DFT results

Ga5Mg2Rh3 (C2/c) / r²SCAN / distance between the nearest rhodium and gallium atoms: 2.44 Å / distance between the nearest magnesium and rhodium atoms: 2.75 Å
AuPo2Rb (P4/mbm) / r²SCAN+rVV10 / distance between the nearest gold and polonium atoms: 2.77 Å / distance between the nearest rubidium and polonium atoms: 3.80 Å
AgPt8Rh2 (C2/m) / r²SCAN / distance between the nearest rhodium and platinum atoms: 2.72 Å / nearest-neighbour spacing d(Pt–Pt): 2.73 Å / distance between the nearest platinum and silver atoms: 2.80 Å
Al3Pt2Sr (C2/m) / r²SCAN / distance between the nearest platinum and aluminum atoms: 2.44 Å / distance between the nearest strontium and platinum atoms: 3.11 Å / distance between the nearest strontium and aluminum atoms: 3.24 Å
As4Ni3PdTi2Zr (Pm) / r²SCAN / distance between the nearest nickel and arsenic atoms: 2.32 Å / distance between the nearest palladium and arsenic atoms: 2.46 Å / distance between the nearest titanium and arsenic atoms: 2.49 Å / distance between the nearest zirconium and arsenic atoms: 2.70 Å
Mg8PdAu2 (Immm) / r²SCAN / distance between the nearest magnesium and gold atoms: 2.79 Å / distance between the nearest magnesium and palladium atoms: 2.86 Å
TaTe3 (P21/m) / r²SCAN+rVV10 / nearest-neighbour spacing d(Te–Te): 2.78 Å / distance between the nearest tantalum and tellurium atoms: 2.82 Å
Li6Ni2O7 (P-1) / r²SCAN+U / distance between the nearest nickel and oxygen atoms: 1.85 Å / distance between the nearest lithium and oxygen atoms: 1.87 Å
FeIrS4 (P21/c) / r²SCAN / distance between the nearest iron and sulfur atoms: 2.22 Å / distance between the nearest iridium and sulfur atoms: 2.34 Å
C8H14CaCl2N6O4 (P-1) / r²SCAN+rVV10 / distance between the nearest oxygen and hydrogen atoms: 0.98 Å / distance between the nearest nitrogen and hydrogen atoms: 1.01 Å / distance between the nearest carbon and hydrogen atoms: 1.08 Å / distance between the nearest carbon and oxygen atoms: 1.26 Å / distance between the nearest carbon and nitrogen atoms: 1.33 Å / distance between the nearest hydrogen and chlorine atoms: 2.09 Å
CoCuMg (Imma) / r²SCAN / nearest-neighbour spacing d(Co–Co): 2.39 Å / distance between the nearest cobalt and copper atoms: 2.44 Å / distance between the nearest magnesium and cobalt atoms: 2.82 Å
Mn2Pd9Au (P4/mmm) / r²SCAN / distance between the nearest manganese and palladium atoms: 2.74 Å / nearest-neighbour spacing d(Pd–Pd): 2.75 Å / distance between the nearest palladium and gold atoms: 2.77 Å
EuGe2Na4S6 (C2) / r²SCAN / distance between the nearest germanium and sulfur atoms: 2.22 Å / distance between the nearest sodium and sulfur atoms: 2.86 Å / distance between the nearest europium and sulfur atoms: 2.97 Å
FeNiPt2 (I4/mmm) / r²SCAN / distance between the nearest iron and platinum atoms: 2.65 Å / distance between the nearest nickel and platinum atoms: 2.65 Å
InSbTe2 (P21/m) / r²SCAN+rVV10 / distance between the nearest antimony and tellurium atoms: 2.83 Å / distance between the nearest indium and tellurium atoms: 3.11 Å
Ca2CuMg2 (Cmc21) / r²SCAN / distance between the nearest magnesium and copper atoms: 2.78 Å / distance between the nearest calcium and copper atoms: 3.02 Å
Ca3Cu4Si4 (Immm) / r²SCAN / distance between the nearest copper and silicon atoms: 2.34 Å / distance between the nearest calcium and copper atoms: 3.09 Å
antiperovskite Y3TlC (Pm-3m) / r²SCAN / distance between the nearest yttrium and carbon atoms: 2.46 Å / distance between the nearest yttrium and thallium atoms: 3.47 Å
Ca3Ni4In2 (C2/m) / r²SCAN / nearest-neighbour spacing d(Ni–Ni): 2.44 Å / distance between the nearest nickel and indium atoms: 2.54 Å / distance between the nearest calcium and nickel atoms: 2.81 Å
Rh3Si2Zn2 (R-3m) / r²SCAN / distance between the nearest rhodium and silicon atoms: 2.39 Å / distance between the nearest rhodium and zinc atoms: 2.60 Å
As2P2Ti3Zr (P3m1) / r²SCAN / distance between the nearest titanium and phosphorus atoms: 2.44 Å / distance between the nearest zirconium and phosphorus atoms: 2.58 Å / distance between the nearest titanium and arsenic atoms: 2.64 Å
BaEuMgTe3 (Cmcm) / r²SCAN+rVV10 / distance between the nearest magnesium and tellurium atoms: 2.76 Å / distance between the nearest europium and tellurium atoms: 3.24 Å / distance between the nearest barium and tellurium atoms: 3.52 Å
Cl5CsLiPu (C2/c) / r²SCAN+rVV10 / distance between the nearest lithium and chlorine atoms: 2.37 Å / distance between the nearest plutonium and chlorine atoms: 2.71 Å / distance between the nearest cesium and chlorine atoms: 3.33 Å
Ba2In(OH)7 (C2/c) / r²SCAN / distance between the nearest oxygen and hydrogen atoms: 0.96 Å / distance between the nearest indium and oxygen atoms: 2.12 Å / distance between the nearest barium and oxygen atoms: 2.64 Å